First-principles data

When Zr12Cu3Ni [I4/mmm] is calculated with MACE-MPA-0 (machine-learned potential), the lowest q = 0 optical phonon frequency ν_opt (minus sign if imaginary) is -29.75 cm-1.
We ran PET-OMat-S (machine-learned potential) on NiPt2Co [P4/mmm] and found that its E_form is -0.10 eV/atom.
When Hf6C3N [C2] is calculated with DFT (PBEsol), the E_form is -1.02 eV/atom.
When Ir4VMg3 [R-3m] is calculated with SevenNet-0 (machine-learned potential) (remark: without LO-TO splitting), the top zone-centre optical mode is 320 cm-1.
When HfCrAl6 [P4/mmm] (spins 120° spiral) is calculated with DFT (PBEsol), the total magnetic moment per atom is 0.00 μB/atom.
We ran hybrid DFT (HSE06) on GaMnInBr6 [P312] and found that its calculated band gap Eg is 1.80 eV.
We ran AM05 on In2Ni4Au3 [C2/m] and found that its electronic density of states near the Fermi level (within about 0.2 eV) is 0.532 states/eV per atom.
We ran PET-OMAD-S (machine-learned potential) on Ca4Se3 [R-3m] (+1% equibiaxial strain in (11-20)) and found that its strain energy per atom is 1.242 meV per atom and its ⟨σ∥⟩ (tension positive) is 0.732 GPa.
When AlSc3Se3S3 [R3] is calculated with DFT (r2SCAN), the volume per atom is 21.8 Å^3/atom.
We ran hybrid DFT (HSE06) on GaAlB2As4 [P1] and found that its calculated band gap Eg is 1.21 eV.
We ran r²SCAN+SOC on RbPbI3 [R-3c] and found that its directionally averaged hole effective mass (harmonic mean) is 0.209 m₀.
When Ni3Pt5 [Cmmm] is calculated with MACE-MPA-0 (machine-learned potential), the Hill-averaged shear modulus GH is 77.65 GPa, the E_VRH is 209.3 GPa, the Poisson's ratio νH in the Hill approximation is 0.348, the longitudinal sound velocity vl (polycrystalline) is 4.429 km/s, the transverse acoustic velocity vT in polycrystalline form is 2.138 km/s and the Debye temperature from elastic constants is 296.4 K.
When AlCrGaInO6 [R3] (magnetic ordering: 120° spiral) is calculated with DFT (PBEsol), the mean nearest-neighbor separation is 1.940 Å.
When CeIr2P2 [I4/mmm] is calculated with PET-OMat-S (machine-learned potential), the elastic stiffness constant C44 is 51.02 GPa, the Poisson's ratio νH in the Hill approximation is 0.326, the longitudinal sound velocity vl (polycrystalline) is 4.567 km/s, the transverse acoustic velocity vT in polycrystalline form is 2.321 km/s and the Debye temperature from elastic constants is 305.6 K.
We ran DFT (PBEsol) on Mg4CaBaAs4 [Cmme] and found that its volume per atom is 24.0 Å^3/atom.
We ran LAK on SnIrHf [Pnma] (remark: doubtful: it includes the strain energy of another functional's geometry) and found that its E_form is -0.52 eV/atom.
We ran DFT (r2SCAN) on Al4RuRh2 [R3m] (+1% equibiaxial strain in (0001)) and found that its strain energy per atom is 2.812 meV per atom and its ⟨σ∥⟩ (tension positive) is 3.092 GPa.
We ran HSE06+D3 on C28H18P6 [P-1] and found that its volume per atom is 12.5 Å^3/atom.
When Zn4Na2KCsP4 [I4mm] is calculated with DFT (r2SCAN), the E_form is -0.49 eV/atom.
We ran hybrid DFT (HSE06) on SnNiRu2 [P4/mmm] and found that its E_form is 0.06 eV/atom.
When Ba2SiSe2S2 [P21/m] is calculated with evGW0@PBEsol, the calculated band gap Eg is 3.87 eV.
When Ni2CuZn [Fm-3m] is calculated with DFT (PBEsol), the volume per atom is 11.1 Å^3/atom.
When Cu2Ag2EuBaGe4 [C222] ([001] axis strained uniaxially by -1%) is calculated with hybrid DFT (HSE06), the electronic density of states near the Fermi level (within about 0.2 eV) is 0.300 states/eV per atom, the spin polarization near the Fermi level is 2.59 % and the highest spin magnetic moment among all atomic sites is 6.944 Bohr magnetons.
We ran TPSS on PtHfS3Te [P3m1] ([0001] axis strained uniaxially by +1.5%) and found that its me* is 0.63 m₀.